NH2/NH-terminated amorphous Si3N4 (4.3 NH2/nm², 4.3 NH/nm²), MoO2Cl2 adsorbed on a full inhibitor layer of CF3COOH (bound by CF3COOH + NH2* → C2O2F3* + NH3; 3.4 per nm²), A = 1.16 nm² per cell
functional: transition-state theory on r2SCAN+rVV10
remark: not checked against measurements; one patch of a glass that a learned potential made; the slab has a lower form; with estimated vibrations
Arrhenius activation energy for molecular desorption (400 °C): 0.81 eV
log10 of the attempt frequency for molecular desorption in s⁻¹ at 400 °C: 17.7
common logarithm of k_des in s⁻¹ for the molecularly adsorbed species leaving intact at 250 °C: 9.9
common logarithm of k_des in s⁻¹ for the molecularly adsorbed species leaving intact at 400 °C: 11.7
common logarithm of k_des in s⁻¹ for the molecularly adsorbed species leaving intact at 550 °C: 12.7

amorphous Ta2O5 with 4.7 OH/nm², MoO2Cl2 adsorbed on a full inhibitor layer of acetic acid (bound by AcOH + OH* → C2H3O2* + H2O; 3.9 per nm²), A = 1.27 nm² per cell
functional: transition-state theory on HSE06-D3(BJ)//r2SCAN+rVV10
remark: not checked against measurements; one patch of a glass that a learned potential made; the slab has a lower form; with estimated vibrations
Arrhenius activation energy for molecular desorption (400 °C): 1.40 eV
common logarithm of k_des in s⁻¹ for the molecularly adsorbed species leaving intact at 250 °C: 5.4
common logarithm of k_des in s⁻¹ for the molecularly adsorbed species leaving intact at 400 °C: 8.4
common logarithm of k_des in s⁻¹ for the molecularly adsorbed species leaving intact at 550 °C: 10.3

amorphous HfO2 with 6.7 OH/nm², HfCl4 adsorbed on a full inhibitor layer of butylamine (bound by BuNH2 + OH* → C4H10N* + H2O; 4.2 per nm²), A = 1.19 nm² per cell
functional: transition-state theory on optB88-vdW//r2SCAN+rVV10
remark: not checked against measurements; it binds more strongly between the inhibitors; one patch of a glass that a learned potential made; rates may be too high at low temperature; with estimated vibrations
Arrhenius activation energy for molecular desorption (250 °C): 0.65 eV
common logarithm of k_des in s⁻¹ for the molecularly adsorbed species leaving intact at 150 °C: 10.9
common logarithm of k_des in s⁻¹ for the molecularly adsorbed species leaving intact at 250 °C: 12.4

bare Mo(110) slab, (ethylcyclopentadienyl)(pyrrolyl)ruthenium adsorbed, A = 1.12 nm² per cell
functional: transition-state theory on r2SCAN+rVV10
remark: the adsorbed molecule has a nearly broken bond
Arrhenius activation energy for molecular desorption (250 °C): 4.55 eV
log10 of the attempt frequency for molecular desorption in s⁻¹ at 250 °C: 18.1
common logarithm of k_des in s⁻¹ for the molecularly adsorbed species leaving intact at 150 °C: -36.1
common logarithm of k_des in s⁻¹ for the molecularly adsorbed species leaving intact at 250 °C: -25.7
common logarithm of k_des in s⁻¹ for the molecularly adsorbed species leaving intact at 350 °C: -18.7
common logarithm of k_des in s⁻¹ for the molecularly adsorbed species leaving intact at 450 °C: -13.6

amorphous Al2O3 with 7.2 OH per nm², MoCl5 adsorbed on a full inhibitor layer of butyltrihydroxysilane (bound by Si(nBu)(OH)3 + OH* → SiC4H11O3* + H2O; 3.6 per nm²), less one molecule per cell,, 1.11 nm² cell
functional: transition-state theory on rev-vdW-DF2//r2SCAN+rVV10
remark: not checked against measurements; one patch of a glass that a learned potential made; the reference layer relaxed to a lower form; the slab has a lower form; with estimated vibrations
Arrhenius activation energy for molecular desorption (400 °C): 1.06 eV
common logarithm of k_des in s⁻¹ for the molecularly adsorbed species leaving intact at 250 °C: 6.8
common logarithm of k_des in s⁻¹ for the molecularly adsorbed species leaving intact at 400 °C: 9.1
common logarithm of k_des in s⁻¹ for the molecularly adsorbed species leaving intact at 550 °C: 10.6

amorphous SiO2 with 4.1 OH/nm², tetrakis(dimethylamido)hafnium adsorbed on a full inhibitor layer of butyl(dimethylamino)dimethylsilane (bound by SiMe2(nBu)(NMe2) + H* → SiC6H15* + C2H7N; 2.1 per nm²), A = 1.45 nm² per cell
functional: transition-state theory on optB88-vdW//r2SCAN+rVV10
remark: not checked against measurements; one patch of a glass that a learned potential made; the slab has a lower form; with estimated vibrations
Arrhenius activation energy for molecular desorption (250 °C): 1.06 eV
common logarithm of k_des in s⁻¹ for the molecularly adsorbed species leaving intact at 150 °C: 6.5
common logarithm of k_des in s⁻¹ for the molecularly adsorbed species leaving intact at 250 °C: 8.9
common logarithm of k_des in s⁻¹ for the molecularly adsorbed species leaving intact at 350 °C: 10.5

bare W(110) slab, HfCl4 adsorbed on a full inhibitor layer of (dimethylamino)dimethyl(octyl)silane (bound by SiMe2(nOct)(NMe2) → SiC11H26N* + CH3*; 1.3 per nm²), A = 1.48 nm² per cell
functional: transition-state theory on optB88-vdW//r2SCAN+rVV10
remark: not checked against measurements; it binds more strongly between the inhibitors; rates may be too high at low temperature; with estimated vibrations
Arrhenius activation energy for molecular desorption (250 °C): 0.64 eV
common logarithm of k_des in s⁻¹ for the molecularly adsorbed species leaving intact at 150 °C: 8.8
common logarithm of k_des in s⁻¹ for the molecularly adsorbed species leaving intact at 250 °C: 10.3
common logarithm of k_des in s⁻¹ for the molecularly adsorbed species leaving intact at 350 °C: 11.3

bare Ru(0001) slab, MoO2Cl2 adsorbed on a full inhibitor layer of ethanol (bound by EtOH → C2H5O* + ½ H2; 5.7 per nm²), less one molecule per cell,, A = 1.57 nm² per cell
functional: transition-state theory on rev-vdW-DF2//r2SCAN+rVV10
remark: not checked against measurements; it binds more strongly between the inhibitors; the adsorbed precursor is ionized, so this holds only at about one per cell; with estimated vibrations
Arrhenius activation energy for molecular desorption (400 °C): 0.45 eV
common logarithm of k_des in s⁻¹ for the molecularly adsorbed species leaving intact at 250 °C: 12.0
common logarithm of k_des in s⁻¹ for the molecularly adsorbed species leaving intact at 400 °C: 13.0